Simulation summary

| compound | system | theory | distance from adsorbate N to the bonded surface Co atom [Å] | vertical distance above the highest heavy atom of the adsorbate-free surface [Å] |
|---|---|---|---|---|
| clean Co(0001) | N atom (bonded to 3 Co of the surface) of adsorbed atomic N, coverage = 1.19/nm2 | r2SCAN+rVV10 | 1.78 | 1.2 |